Computed values

When LaPd3Sc2 [P4/mmm] is calculated with r2SCAN meta-GGA, the field gradient Vzz (La) is -20.3 ×10²¹ V/m², the field gradient's asymmetry (La) is 0.00, the quadrupole coupling size (La) is 101 MHz, the highest NQR line (La) is 21.6 MHz, the field gradient Vzz (Sc) is 1.60 ×10²¹ V/m² and the field gradient's asymmetry (Sc) is 0.00.
When HfNbMn4 [F-43m] is calculated with r2SCAN meta-GGA, the permittivity at 633 nm (ε1) is 1.2 and the permittivity at 633 nm (ε2) is 24.
We ran r2SCAN meta-GGA on In2Sc3Y3 [Pmmm] and found that its elastic constant (C11) is 90.2 GPa, its elastic constant (C12) is 28.8 GPa, its elastic constant (C13) is 35.7 GPa, its elastic constant (C22) is 97.5 GPa, its elastic constant (C23) is 41.5 GPa and its elastic constant (C33) is 97.8 GPa.
When C12H11CuIN3O [P-1] is calculated with r2SCAN+rVV10, the bulk over shear modulus is 2.63, the longitudinal sound speed is 2.91 km/s, the transverse sound speed is 1.46 km/s, the mean sound speed is 1.64 km/s, the Debye temperature is 222 K and the minimum lattice thermal conductivity is 0.67 W/(m K).
When Cl6ErSnTl [P312] is calculated with r2SCAN+rVV10, the hole mass (in the ab plane) is 3.9 m_e and the hole mass (along c) is 4.4 m_e.
When CaLa2ZnN [P4/mmm] is calculated with r2SCAN+rVV10, the field gradient Vzz (Ca) is -7.86 ×10²¹ V/m², the field gradient's asymmetry (Ca) is 0.00, the quadrupole coupling size (Ca) is 7.75 MHz, the highest NQR line (Ca) is 1.66 MHz, the field gradient Vzz (La) is -30.5 ×10²¹ V/m² and the field gradient's asymmetry (La) is 0.25.
When B4Mn2V [Immm] is calculated with r2SCAN meta-GGA, the volume is 8.2 Å³/atom.
We ran r2SCAN meta-GGA on CdHoNi4 [F-43m] and found that its colour CIELAB (L*) is 82, its colour CIELAB (a*) is 0.00, its colour CIELAB (b*) is 14 and its colour CIELAB (C*) is 14.
We ran r2SCAN+rVV10 on CsNb2PS10 [Pc] and found that its calculated band gap is 1.71 eV.
When CoHg2KO4 [I222] is calculated with r2SCAN+U, the electron density of states mass is 1.0 m_e, the effective density of conduction states at 300 K is 2.5e+19 per cm³, the distance to the next conduction band of its spin is 0.33 eV, the distance to the conduction bottom of the other spin is 0.00 eV, the hole mass is 1.3 m_e and the hole density of states mass is 2.0 m_e.
We ran r2SCAN meta-GGA on CCuLa2Ni [P4/mmm] and found that its electrons per atom (filled shells, La 5d) is 2.2, its band centre from the Fermi level (filled shells, La 5d) is -2.23 eV, its electrons per atom (filled shells, La 4f) is 0.2, its band centre from the Fermi level (filled shells, La 4f) is -1.95 eV, its electrons per atom (filled shells, Ni 3d) is 8.6 and its band centre from the Fermi level (filled shells, Ni 3d) is -2.58 eV.
When LaY3Ni8 [R3m] is calculated with r2SCAN meta-GGA, the bulk modulus is 124 GPa.
When InLiSi [F-43m] is calculated with HSE06 hybrid DFT, the calculated least direct gap is 1.20 eV and the calculated band gap with spin-orbit coupling is 0.50 eV.
When 2H-lanthanum(II) bromide [P6_3/mmc] is calculated with r2SCAN+rVV10, the elastic constant (C11) is 53.2 GPa, the elastic constant (C12) is 17.7 GPa, the elastic constant (C13) is 9.0 GPa, the elastic constant (C33) is 26.1 GPa and the elastic constant (C44) is 7.5 GPa.
When F11OV4 [P1] is calculated with r2SCAN+U, the formation energy is -3.11 eV/atom.
When La2Ni4GaSn3 [P-4m2] is calculated with r2SCAN meta-GGA, the plasma frequency is 3.99 eV, the rms Fermi velocity is 4.11 ×10⁵ m/s, the resistivity times mean free path is 13.7 ×10⁻¹⁶ Ω m², the lowest plasma frequency is 3.07 eV, the highest plasma frequency is 4.38 eV and the resistivity times mean free path along best axis is 11.1 ×10⁻¹⁶ Ω m².
We ran r2SCAN meta-GGA on La2Al7 [P-3m1] and found that its field gradient Vzz (La) is 3.50 ×10²¹ V/m², its field gradient's asymmetry (La) is 0.00, its quadrupole coupling size (La) is 17.4 MHz and its highest NQR line (La) is 3.73 MHz.
When Ag4GaLa5 [P4/mmm] is calculated with r2SCAN meta-GGA, the volume is 27.6 Å³/atom.
When CFe2Nd2Si2 [C2/m] is calculated with r2SCAN meta-GGA, the plasma frequency is 1.26 eV, the rms Fermi velocity is 1.96 ×10⁵ m/s, the resistivity times mean free path is 68.6 ×10⁻¹⁶ Ω m², the lowest plasma frequency is 1.11 eV, the highest plasma frequency is 1.36 eV and the resistivity times mean free path along best axis is 60.9 ×10⁻¹⁶ Ω m².
When Mg2CrTaO6 [P21/m] is calculated with r2SCAN+U, the magnetic moment is 0.00 μB/atom.
We ran r2SCAN meta-GGA on AgMoO4Tl [P2_1/m] and found that its energy above hull is 50 meV/atom, its cohesive energy is 4.58 eV/atom, its density is 5.91 g/cm³ and its formation energy with spin-orbit coupling is -1.419 eV/atom.
We ran HSE06 hybrid DFT on K2Se6U2Zr [C2/m] and found that its calculated band gap is 0.31 eV.
When Cl4F2K2Pt [I4/mmm] is calculated with r2SCAN meta-GGA, the calculated band gap is 2.12 eV.
When V12FeGa3 [Pmmm] is calculated with r2SCAN meta-GGA, the electrons per atom (filled shells, Ga 4p) is 2.7 and the band centre from the Fermi level (filled shells, Ga 4p) is -2.93 eV.